First-principles data

| compound | case | method | remark | X-ray absorption cross-section σ at O K-edge peak 1 of 2 [Mb] | maximum cross-section σ_max of O K-edge absorption peak 2 of 2 [Mb] |
|---|---|---|---|---|---|
| amorphous InGaZnO4 | O atom (of a hydroxyl; neighbours Ga at 1.88 Å (which has 4 O), Zn at 2.09 Å (5 O), Zn at 2.25 Å (5 O); H at 0.974 Å; 0.97 Å from the defect) at interstitial H (charge +1; as a hydroxyl; nearest metals Ga at 2.4 Å, Zn at 2.5 Å, Zn at 2.7 Å, Zn at 2.8 Å and Ga at 3.0 Å), 1 eV broadening, energy scale calibrated to ZnO's measured peak | r2SCAN with a full core hole | not checked against measurements; a learned potential made the glass | 1.94 | 0.70 |